Calculated properties

Nb-Ni-Al compound NbNiAl (space group F-43m) | TM | calculated band gap: 0.0 eV
Tl2O (space group P-3m1) | TASK | calculated smallest direct gap: 1.700 eV
V-Mn-Ru compound V2MnRu3 (space group P4/mmm) | PBEsol+SOC (remark: not the ground state) | density of states within about 0.4 eV of the Fermi level: 0.960 states/eV per atom | largest spin moment on one atom: 3.359 μB | largest orbital moment on one atom, in size: 0.018 μB
La-Pb compound LaPb3 (space group R-3m) | SevenNet-l3i5 (machine-learned potential) | highest zone-centre vibration of the computed cell: 100.6 cm⁻¹
ordered ZnS0.5Se0.25Te0.25 (space group R3m) | MACE-MPA-0 (machine-learned potential) (remark: without LO-TO splitting) | highest zone-center phonon: 237 cm⁻¹
hafnium tantalum indium carbide (Hf2TaInC) (space group P4/mmm) | HSE06 | formation energy: -0.4 eV per atom
beryllium zinc telluride (BeZnTe2) (space group R3m), +3% biaxial strain in the (0001) plane | r2SCAN | mean lattice thermal conductivity at 300 K: 16.16 W/(m K) | lattice thermal conductivity across the c axis at 300 K: 16.28 W/(m K) | lattice thermal conductivity along the c axis at 300 K: 15.94 W/(m K) | mean lattice thermal conductivity at 300 K with a single isotope of each element: 17.09 W/(m K)
cesium barium calcium selenide (Cs2BaCa2Se4) (space group C2/m) | AM05 (remark: doubtful) | hole mass (harmonic mean over directions): 1.394 m_e
CsInNbTe4Tl (space group I222) | PBEsol | electron effective mass: 0.77 electron masses
LiScPb2O6 (space group R3) | r2SCAN | electron effective mass: 0.42 electron masses
HfS2Se2Te2Zr2 (space group Cm) | LDA | calculated band gap: 0.0 eV
O1-NiO2 (space group P-3m1), +1.6% uniaxial strain along [1-100], other dimensions held | rVV10 (remark: doubtful: it relaxed to a cell whose proportions differ from the given one's by over 8%) | energy relative to the unstrained cell: 2.426 meV/atom | uniaxial stress, positive in tension: 5.183 GPa